Compound	Space group	Case	Method	Remark	Donor ionisation energy EC − ED calculated with HSE06 [eV]	Deepest defect transition level measured from the nearer of the VBM and CBM (HSE06) [eV]
Ba5Nb2O10	Cmc21	interstitial Zn	the study of a defect in HSE06 (in r²SCAN's lattice)	-	1.40	1.40
2H-WS2	P63/mmc, No. 194	interstitial copper atom	a hydrogen-like model (on r²SCAN+rVV10's band mass)	a hydrogen-like estimate	0.08	0.08
ordered ZnSn0.5Ge0.5N2	Pmn21, No. 31	boron on the zinc site	a hydrogen-like model (on r²SCAN's band mass)	a hydrogen-like estimate	0.02	0.02
wurtzite BP	-	carbon on the boron site	a hydrogen-like model (on r²SCAN's band mass)	a hydrogen-like estimate	0.06	0.06